With GGA-PBEsol, we obtain for rutile-phase TiO2 containing 1 In in place of Ti and 1 F in place of O per 8 formula units (lowest-energy config. found, zero-stress cell, s.g. Cm, ideal-rutile axes a ≤ b, monodomain, const. strain, 0 K) (remark: the same calculation in r2SCAN+rVV10 missed its lab check; a very soft mode makes the permittivity uncertain along one axis; the cell is polar, so this may be a frozen ferroelectric's response; undoped rutile TiO2 comes out much too soft) a mean static permittivity of 219, a static permittivity along a of 292, a static permittivity along b of 292 and a static permittivity along c of 71.6.

Calculations on an F atom (bonded to 3 Ru of the surface; one of 2 alike) of reacted NF3 (split into N (on Ru) and 3 × F (on Ru)) on adsorbate-free Ru(0001) (0.99 nm⁻² coverage) with r2SCAN ΔSCF on r2SCAN+rVV10 geometries (remark: not checked against measurements; other products may be lower) yield a core-level F 1s binding-energy shift (relative to F bonded to N in gaseous NF3, after adding the adsorbate-free surface's work function) of -6.65 eV, an initial-state part of the F 1s shift (relative to F bonded to N in gaseous NF3, after adding the adsorbate-free surface's work function) of -2.46 eV and a final-state (screening) part of the F 1s shift (relative to F bonded to N in gaseous NF3, after adding the adsorbate-free surface's work function) of -4.19 eV.

Calculations on the dissociation of Al(N(CH3)2)2F* into Al(N(CH3)2)F* and N(CH3)2* on Al-terminated γ-TiAl(110) with optB88-vdW//rev-vdW-DF2 (remark: this method puts whole depositions too far uphill) yield a reaction energy (each species adsorbed separately) of 0.35 eV.

With optB88-vdW//rev-vdW-DF2, we obtain for the CCCH2O/Cu(111) adsorption system (remark: the same calculation in rev-vdW-DF2 missed its lab check) a formation energy (against CH4(g), H2O(g) and H2(g)) of 5.40 eV.

With LAK on r2SCAN geometries, we obtain for an O atom (bonded to 1 In and 3 Zn; 3.01 Å from the defect) at an O vacancy holding one H (charge +1; as H on metal; the missing O was bonded to 4 Zn; nearest metals Zn at 1.8 Å, Zn at 1.8 Å, Zn at 2.4 Å, Zn at 2.9 Å and Zn at 3.1 Å) in a-In-Zn-O (cation ratio In:Zn = 1:5) (remark: such values missed their lab check; a learned potential made the glass) a quadrupole coupling C_Q of ¹⁷O of -2.77 MHz.

With r2SCAN+rVV10//rev-vdW-DF2, we obtain for the reaction AlH(N(CH3)2)2* → AlH(N(CH3)2)* + N(CH3)2* on Al/Ni-terminated NiAl(110) (remark: this method puts whole depositions too far uphill) a reaction energy (each species adsorbed separately) of 0.90 eV.

With TASK on r2SCAN geometries, we obtain for N-doped SiGe (F-43m, 3.7×10²⁰ cm⁻³, 1.56% of Si sites substituted) (ordered alloy, neutral dopants in a periodic supercell, undoped r2SCAN lattice parameters, without SOC) (remark: not checked against measurements) a dopant scattering potential for electrons (rms matrix element times cell volume, between states 0.57 Å⁻¹ apart and 0.04 eV from the band edge) of 160 eV Å³.

Calculations on gaseous Al(CF3)Cl⁻ (singlet, anion of: chloro(trifluoromethyl)aluminium) with ωB97X-D3(BJ) yield a Hirshfeld charge on the Al atom of -0.12 e, a Hirshfeld charge on the trifluoromethyl ligand of -0.49 e and a Hirshfeld charge on the Cl atom of -0.40 e.

Calculations on Mn substituting for Si at the Σ11 (113)[1-10] symmetric tilt grain boundary in fluorite CoSi2 (solute coverage 1.07 atoms/nm²) with PBEsol + Landauer transport (remark: the same calculation in r2SCAN missed its lab check on pure metals' clean boundaries; what a magnetic solute adds depends strongly on the functional; may not be converged) yield a specific resistance of one spin channel alone (spin up) of 2.81 fΩ m² and a specific resistance of one spin channel alone (spin down) of 3.50 fΩ m².

With r²SCAN, we obtain for interstitial H in a Ti3AlC(001)/m-HfO2(001)/Ti3AlC(001) stack (at interface 1, 1.8 Å away from the last atomic plane of the electrode, 7.5×10¹³ cm⁻²) (remark: one site in one model) a number of Bader electrons that the electrode gains from the defect of -0.50, a length of the H atom's shortest bond, to Hf of 2.05 Å and a Bader charge of the H atom of -0.67 e.

With RPBE, we obtain for a Si dangling bond (backed by two Si and one O) near the interface of SiO2 on Si(001) (model 3) (0.7 Å into the Si from interface 2, total charge 0, reaction: Si-H → H in one of that atom's back bonds) (remark: one path at one site in one model; the same calculation in HSE06 missed its lab check) a forward barrier of 1.75 eV, a reverse barrier of 0.04 eV and a reaction energy (final less initial state) of 1.72 eV.

Calculations on gaseous TiF2(NMe2)2 (name: bis(dimethylamido)difluorotitanium) with ωB97X-D3(BJ) yield a Ti-F distance (center to ligand) of 1.793 Å, a shortest Ti-N distance (center to ligand) of 1.851 Å, a longest Ti-N distance (center to ligand) of 1.860 Å, a F-Ti-F angle of 113 degrees, a smallest F-Ti-N angle of 109 degrees and a largest F-Ti-N angle of 111 degrees.